First-principles data

DFT (r2SCAN) gives Mg23Ca6 [Fm-3m] a N_3d(EF) of Ca in states/(eV·Ca atom) of 0.89.
r²SCAN+rVV10 predicts that ZrCu3Te4 [P-43m] has a N_3d(EF) of Cu in states/(eV·Cu atom) of 0.51, a N_4d(EF) of Zr in states/(eV·Zr atom) of 0.73, a N_5s(EF) of Te in states/(eV·Te atom) of 0.007 and a N_5p(EF) of Te in states/(eV·Te atom) of 0.85.
DFT (r2SCAN) gives Rh2BaSi [Pmmn] a N_5d(EF) of Ba in states/(eV·Ba atom) of 0.26, a N_4d(EF) of Rh in states/(eV·Rh atom) of 0.29 and a N_3p(EF) of Si in states/(eV·Si atom) of 0.29.
DFT (r2SCAN) gives Y2InAl [Amm2] a N_4d(EF) of Y in states/(eV·Y atom) of 0.88, a N_5s(EF) of In in states/(eV·In atom) of 0.008, a N_5p(EF) of In in states/(eV·In atom) of 0.31 and a N_3p(EF) of Al in states/(eV·Al atom) of 0.31.
DFT (r2SCAN) predicts that Sn2In3Mg3 [Pmmm] has a N_5s(EF) of In in states/(eV·In atom) of 0.14, a N_5p(EF) of In in states/(eV·In atom) of 0.33, a N_5s(EF) of Sn in states/(eV·Sn atom) of 0.080 and a N_5p(EF) of Sn in states/(eV·Sn atom) of 0.48.
DFT (r2SCAN) gives AlY2 [I4/mmm] a N_4d(EF) of Y in states/(eV·Y atom) of 0.86 and a N_3p(EF) of Al in states/(eV·Al atom) of 0.26.
r²SCAN+rVV10 gives Y5SiBi4 [I4/m] a N_4d(EF) of Y in states/(eV·Y atom) of 0.19, a N_3p(EF) of Si in states/(eV·Si atom) of 0.47, a N_6s(EF) of Bi in states/(eV·Bi atom) of 0.002 and a N_6p(EF) of Bi in states/(eV·Bi atom) of 0.28.
DFT (r2SCAN) predicts that Ti6GeTe2 [P-62m] has a N_3d(EF) of Ti in states/(eV·Ti atom) of 0.97, a N_4s(EF) of Ge in states/(eV·Ge atom) of 0.002, a N_4p(EF) of Ge in states/(eV·Ge atom) of 0.056, a N_5s(EF) of Te in states/(eV·Te atom) of 0.004 and a N_5p(EF) of Te in states/(eV·Te atom) of 0.049.